First-principles data

formula & space group & method & Nb-site bond length averaged over the 7 nearest neighbours [Å] \\
\hline
Nb₇NiSi₈ & Pm & r2SCAN & 2.654 \\
ZrNbSi₂ & Pm & PBEsol & 2.676 \\
HfWNb2Si4 & Pm & PBE & 2.668 \\